LAK on r2SCAN geometries run on amorphous phase of In-Ga-Zn-O with 2:2:1 cation stoichiometry, O atom (bonded to 2 In, 1 Ga and 1 Zn; 3.95 Å from the defect) at interstitial H (charge -1; as a hydroxyl; nearest metals In at 2.6 Å, In at 2.6 Å, In at 2.7 Å, Ga at 2.8 Å and In at 2.8 Å) (remark: such values missed their lab check; a learned potential made the glass; it may ionize in a larger cell; metals trap two of the electrons, and in HSE06 such forms are almost never as stable as charge +1) finished: ¹⁷O quadrupolar coupling constant C_Q = -1.44 MHz
LAK on r2SCAN geometries run on amorphous phase of In-Ga-Zn-O with 4:2:3 cation stoichiometry, O atom (bonded to 4 In; 2.84 Å from the defect) at interstitial H (charge +1; as a hydroxyl; nearest metals Zn at 2.2 Å, Zn at 2.6 Å, In at 2.6 Å, In at 2.7 Å and In at 2.8 Å) (remark: such values missed their lab check; a learned potential made the glass) finished: ¹⁷O quadrupolar coupling constant C_Q = -1.85 MHz
HSE06 on r2SCAN geometries run on InGaZnO4 (amorphous, low density, 5.53 g/cm³), O atom (bonded to 1 In and 2 Ga; 3.13 Å from the defect) at an O vacancy holding two H (charge 0; as two H on metals; the missing O was bonded to 3 In and 1 Ga; nearest metals Ga at 1.9 Å, In at 2.3 Å, In at 2.4 Å, In at 2.8 Å and In at 3.6 Å) (remark: such values missed their lab check; a learned potential made the glass; includes a lasting rearrangement of the glass) finished: ¹⁷O quadrupolar coupling constant C_Q = 4.45 MHz
LAK on r2SCAN geometries run on amorphous phase of In-Ga-Zn-O with 1:2:1 cation stoichiometry, O atom (bonded to 2 Ga and 1 Zn; 3.81 Å from the defect) at an O vacancy holding two H (charge 0; as two H on metals; the missing O was bonded to 3 In; nearest metals In at 2.1 Å, In at 2.1 Å, In at 2.1 Å, Ga at 3.2 Å and Zn at 3.7 Å) (remark: such values missed their lab check; a learned potential made the glass) finished: ¹⁷O quadrupolar coupling constant C_Q = 5.13 MHz
HSE06 on r2SCAN geometries run on amorphous phase of In-Ga-Zn-O with 2:1:1 cation stoichiometry, O atom (bonded to 2 In and 2 Zn; 3.06 Å from the defect) at interstitial H (charge -1; as H on metal; nearest metals Ga at 1.6 Å, Zn at 2.4 Å, In at 2.7 Å, In at 3.3 Å and In at 3.3 Å) (remark: such values missed their lab check; a learned potential made the glass; usually not the lowest form at this charge) finished: ¹⁷O quadrupolar coupling constant C_Q = 2.64 MHz
HSE06 on r2SCAN geometries run on amorphous In-Ga-Zn oxide (In:Ga:Zn = 4:1:1), O atom (bonded to 2 In and 2 Ga; 2.90 Å from the defect) at an O vacancy holding one H (charge -1; as H on metal; the missing O was bonded to 2 In and 2 Ga; nearest metals Ga at 1.8 Å, Ga at 2.2 Å, In at 2.3 Å, In at 2.3 Å and Ga at 3.4 Å) (remark: such values missed their lab check; a learned potential made the glass; the structure isn't a minimum in HSE06; it may ionize in a larger cell; metals trap two of the electrons, and in HSE06 such forms are almost never as stable as charge +1) finished: ¹⁷O quadrupolar coupling constant C_Q = -2.44 MHz
r2SCAN run on amorphous phase of In-Ga-Zn-O with 1:3:2 cation stoichiometry, O atom (bonded to 2 Ga and 1 Zn; 2.52 Å from the defect) at an O vacancy holding one H (charge -1; as H on metal; the missing O was bonded to 1 In and 2 Ga; nearest metals Ga at 1.5 Å, Ga at 1.7 Å, In at 2.7 Å, Zn at 3.1 Å and In at 3.5 Å) (remark: such values missed their lab check; a learned potential made the glass; metals trap two of the electrons, and in HSE06 such forms are almost never as stable as charge +1) finished: ¹⁷O quadrupolar coupling constant C_Q = 5.34 MHz, EFG asymmetry parameter η = 0.46
LAK on r2SCAN geometries run on amorphous phase of In-Ga-Zn-O with 10:1:1 cation stoichiometry, O atom (bonded to 4 In; 3.25 Å from the defect) at an O vacancy holding one H (charge -1; as H on metal; the missing O was bonded to 4 In; nearest metals In at 1.7 Å, In at 1.9 Å, In at 2.2 Å, In at 3.1 Å and In at 3.7 Å) (remark: such values missed their lab check; a learned potential made the glass; it may ionize in a larger cell; metals trap two of the electrons, and in HSE06 such forms are almost never as stable as charge +1) finished: ¹⁷O quadrupolar coupling constant C_Q = -1.75 MHz
HSE06 on r2SCAN geometries run on amorphous In-Ga-Zn oxide (In:Ga:Zn = 2:3:1), O atom (bonded to 3 Ga; 2.63 Å from the defect) at an O vacancy holding one H (charge +1; as H on metal; the missing O was bonded to 1 In and 2 Ga; nearest metals Ga at 2.0 Å, In at 2.0 Å, Ga at 2.4 Å, Ga at 3.5 Å and Zn at 3.5 Å) (remark: such values missed their lab check; a learned potential made the glass) finished: ¹⁷O quadrupolar coupling constant C_Q = 5.74 MHz
LAK on r2SCAN geometries run on amorphous Ga2O3 (a-Ga2O3), O atom (bonded to 3 Ga at 1.85 to 1.90 Å) (the lower in coupling of 2 such), melt-quench model no. 1, without defects (remark: such values missed their lab check; a learned potential made the glass) finished: ¹⁷O quadrupolar coupling constant C_Q = 4.74 MHz
r2SCAN run on amorphous In-Ga-Zn oxide (In:Ga:Zn = 3:1:1), O atom (bonded to 2 In and 1 Ga; 3.70 Å from the defect) at interstitial H (charge -1; as a hydroxyl; nearest metals In at 2.7 Å, In at 2.7 Å, In at 2.9 Å, In at 3.0 Å and Ga at 3.0 Å) (remark: such values missed their lab check; a learned potential made the glass; metals trap two of the electrons, and in HSE06 such forms are almost never as stable as charge +1) finished: ¹⁷O quadrupolar coupling constant C_Q = 5.40 MHz, EFG asymmetry parameter η = 0.69
r2SCAN run on amorphous indium-zinc oxide (2:1 In:Zn), O atom (bonded to 4 In; to 3 In without the defect; 3.34 Å from the defect) at interstitial H (charge -1; as H on metal; nearest metals In at 1.8 Å, In at 1.9 Å, Zn at 2.9 Å, In at 3.0 Å and Zn at 3.4 Å) (remark: such values missed their lab check; a learned potential made the glass; usually not the lowest form at this charge) finished: ¹⁷O quadrupolar coupling constant C_Q = 2.17 MHz, EFG asymmetry parameter η = 0.68
r2SCAN with semicore states run on amorphous In-Ga-Zn oxide (In:Ga:Zn = 3:1:2), O atom (bonded to 3 In at 2.08 to 2.18 Å), defect-free, quenched sample 2 (remark: such values missed their lab check; a learned potential made the glass) finished: ¹⁷O quadrupolar coupling constant C_Q = 5.03 MHz
LAK on r2SCAN geometries run on amorphous In-Ga oxide (In:Ga = 1:1), O atom (bonded to 1 In and 2 Ga at 1.82 to 2.10 Å), defect-free, quenched sample 4 (remark: such values missed their lab check; a learned potential made the glass) finished: ¹⁷O quadrupolar coupling constant C_Q = 5.30 MHz
HSE06 on r2SCAN geometries run on amorphous phase of In-Ga-Zn-O with 1:4:1 cation stoichiometry, O atom (bonded to 2 Ga and 1 Zn; 3.51 Å from the defect) at interstitial H (charge -1; as a hydroxyl; nearest metals Ga at 2.4 Å, Ga at 2.4 Å, Ga at 2.4 Å, Ga at 2.5 Å and Ga at 2.8 Å) (remark: such values missed their lab check; a learned potential made the glass; it may ionize in a larger cell; metals trap two of the electrons, and in HSE06 such forms are almost never as stable as charge +1) finished: ¹⁷O quadrupolar coupling constant C_Q = 5.60 MHz
HSE06 on r2SCAN geometries run on amorphous phase of In-Ga-Zn-O with 1:1:2 cation stoichiometry, O atom (bonded to 1 In and 3 Zn at 1.98 to 2.10 Å), melt-quench model no. 2, without defects (remark: such values missed their lab check; a learned potential made the glass) finished: ¹⁷O quadrupolar coupling constant C_Q = 4.26 MHz